Compound  Space group  Case  Method  Remark  Highest phonon wavenumber at q = 0 (without LO–TO splitting) [1/cm]
InGaAlAs3  Cm  -  PET-OMAD-S+D3(BJ) (machine-learned potential)  without LO-TO splitting  355
Ag1 Hf2 Pd1  P4/mmm  -  HSE06  without LO-TO splitting  137
Al3 Cu1 Ru2  P4/mmm  -  SevenNet-l3i5 (machine-learned potential)  without LO-TO splitting  387
chalcopyrite CuGaTe2  I-42d  +3% uniaxial strain along [110]  MACE-MPA-0+D3(BJ) (machine-learned potential)  without LO-TO splitting  200